Simulation summary

ZrAuZn2 intermetallic (No. 225), (110) face, 4.5 Å thick layer | PBEsol | surface energy 1.25 J/m2